Simulation summary

rSCAN run on Li2BaCaP2 (P-3m1), Sr_{Ba}, on 1 of 4 sublattice sites (remark: doubtful: it includes the strain energy of another functional's geometry) finished: substitutional energy = -0.03 eV
r2SCAN+SOC run on Pd6ZnIn5 (C2/m), (010) surface, 6.8 Å film (remark: doubtful: the k-mesh, or the interpolation on it, may be too coarse) finished: vacuum work function = 4.42 eV
r2SCAN+rVV10 run on Sc2GeSe4 (R3m), V_{Se}^0 (site 1 of 4), 28 atoms per supercell, pure elements as reference finished: formation energy E_f = 2.67 eV
PBEsol run on Bi2O2S (C2/c), Pb substituting for Bi, 1 in 16 (remark: doubtful: the moment doesn't fit the electron count, so bands are partly filled on this k-mesh) finished: computed largest spacing between adjacent energy levels near the Fermi level = 1.142 eV, computed occupied-unoccupied gap = 0.000 eV